Simulation summary

* perovskite cell of 8 SrTiO3 units with co-substitution of 1 Ti by Sc and 1 O by F, most stable configuration found, fully relaxed, monoclinic Cm, pseudocubic a ≤ b ≤ c: r²SCAN+rVV10 (remark: this method missed its lab check; the cell is polar, so this may be a frozen ferroelectric's response; omits the quantum motion that keeps real SrTiO3 non-polar) proportion of the ionic dielectric response along c arising from the soft phonon 0.13